DFT results

## Mg2Cu3O5 in I-4m2, #119
MACE-MPA-0 (machine-learned potential) results
formation energy: -1.41 eV/atom